compound, space group, theory, result
Bi2CuS5Sb, No. 36, r²SCAN, number of 6s electrons per bismuth atom in filled states 1.9; occupied Bi 6s band center relative to the valence band maximum -10.79 eV; number of 6p electrons per bismuth atom in filled states 2.2; number of 3d electrons per copper atom in filled states 9.7; occupied Cu 3d band center relative to the valence band maximum -1.60 eV; number of 5s electrons per antimony atom in filled states 1.9
CaGeLa2O6, No. 148, r²SCAN, C15 -19.7 GPa
Br4IInSn, No. 12, r2SCAN+rVV10, NN In–Br separation 2.51 Å; NN Sn–I separation 2.95 Å
Fe2MnRh3, No. 123, r²SCAN, V/N 13.7 Å^3/atom